Simulation summary

Within DFT (r2SCAN), AuCs₄H₃ [Pmmm] is found to have an a of 4.633 Å, a b-axis length of 6.789 Å and a lattice constant c of 9.509 Å.
Within hybrid DFT (HSE06), the (112̄0) facet of Co₂BaF₆ [P3̄1m] (film 8.0 angstroms in thickness) is found to have a total magnetic moment per atom of 0.67 μ_B/atom.
PdTa₄ [P1̄] was studied in hybrid DFT (HSE06), where its calculated band-gap energy equals 0.00 eV.
BiMg₄SbP₂O₁₂ [Amm2] was studied in hybrid DFT (HSE06), where its excess enthalpy over a mechanical mixture of Cmcm Mg₂BiPO₆ and Cmcm Mg₂SbPO₆ equals -1.746 meV per atom.
Within DFT (r2SCAN), 3R-tantalum diselenide is found to have a D(E) averaged from about 0.4 eV below to about 0.4 eV above EF of 0.627 states/eV per atom.
A slab model of the (100) surface of V₂Ta₃C₅ (thickness ≈ 9 Å, indexed as {211} in the underlying cubic cell, Hf substituted for the outermost Ta) was studied in DFT-PBEsol, where its average nearest-neighbour interatomic distance equals 2.053 Å, its thickness d from the bottommost to the topmost atom equals 7.811 Å and its substituent–host NN distance in the slab equals 2.071 Å.
A neutral Al-on-P antisite (next to 4 Ga) in Ga3AlP3Sb [Amm2] (32-atom cell, from the pure elements) was studied in SevenNet-l3i5 (machine-learned potential), where its defect formation enthalpy ΔHf equals 1.46 eV.
Within hybrid DFT (HSE06), the (10-10) surface of Sc4Rh2CoPd [R-3m] (6.5 Å film) is found to have a D(E) averaged from about 0.2 eV below to about 0.2 eV above EF of 0.422 states/eV per atom.
Within DFT (r2SCAN), a neutral Mo-on-Nb antisite (site 2 of 4) in Nb7Mo [P4/mmm] (32-atom cell) is found to have an average outward relaxation of the first-neighbor shell around the defect of -0.035 Å and a largest displacement of a host atom of 0.040 Å.
Within DFT-PBEsol, an antimony-on-selenium substitution (Sb_{Se}) in ZnLiRbSe₂ [I4̄m2] (1 in every 18 substituted) is found to have a calculated HOMO-LUMO energy gap ΔEHL of 0.249 eV.
Within r²SCAN+D3(BJ)-ATM, CdSnO3 [Pnma] is found to have an atomic volume of 12.0 Å³/atom.
RhTa [P4/nmm] was studied in DFT-PBEsol (remark: doubtful), where its mean Fermi speed equals 3.917 10⁵ m/s.
Within DFT-PBEsol, the (001) facet of InCu₃Ag [P1̄] (film 12.1 angstroms in thickness) is found to have a workfunction of 4.34 eV.
SnAuSb [F4̄3m] was studied in rev-vdW-DF2, where its D(E) averaged from about 0.4 eV below to about 0.4 eV above EF equals 0.394 states/eV per atom.
The (112̄0) facet of NiSrF₆ [R3̄m] (film 10.7 angstroms in thickness) was studied in DFT-PBEsol, where its EA equals 7.64 eV.
A ruthenium-on-rhodium substitution (Ru_{Rh}) in skutterudite rhodium triphosphide (1 in every 8 substituted) was studied in hybrid DFT (HSE06), where its substitution energy E_sub equals 0.48 eV.
ordered Cs₀.₅K₀.₅NaSe₀.₅Te₀.₅ [P4mm] was studied in PBEsol+D3(BJ) (remark: doubtful: it includes the strain energy of another functional's geometry), where its excess enthalpy over a mechanical mixture of P4mm K₂Na₂SeTe and P4mm Cs₂Na₂SeTe equals 7.702 meV per atom.
The (010) facet of AlGa₂P₂Sb [Imm2] (film 12.0 angstroms in thickness) was studied in DFT (r2SCAN), where its EA equals 4.28 eV.
CsNa5As2 [P3m1] was studied in M11, where its lowest photon energy hν with α ≥ 10 μm⁻¹ equals 4.657 eV, its reflectivity at 589 nm equals 11.30 %, its real refractive index (589 nm) equals 2.013, its k (589 nm) equals 0.000, its real refractive index (193 nm) equals 2.565 and its k (193 nm) equals 1.177.
The (11-20) surface of V3Ru4Zn [R-3m] (4.2 Å film) was studied in DFT-PBEsol, where its D(E) averaged from about 0.2 eV below to about 0.2 eV above EF equals 0.968 states/eV per atom.
Within hybrid DFT (HSE06), a neutral aluminum monovacancy (V_{Al}) (site 1 of 2) in Al₂PtBa [R3m] (32-atom supercell, referenced to the pure elements) (remark: doubtful: it includes the strain energy of another functional's geometry) is found to have a defect formation enthalpy ΔHf of 1.68 eV.
Within PET-MAD-S 1.6 (machine-learned potential), the (001) facet of BiLuO₄ [P2/c] (film 10.8 angstroms in thickness) (remark: doubtful) is found to have a surface energy per unit area of 1.21 J m⁻².
Within r²SCAN+D3(BJ), a neutral As vacancy (site 3 of 3) in Al4PAs3 [Pmn21] (32-atom cell) (remark: doubtful) is found to have a net spin magnetisation per cell of 0.500 μ_B and a maximum spin magnetic moment on a single atom of 0.071 μ_B.
ScAuO3 [Cmmm] was studied in DFT (r2SCAN), where its a equals 8.069 Å, its b-axis length equals 10.09 Å and its lattice constant c equals 3.160 Å.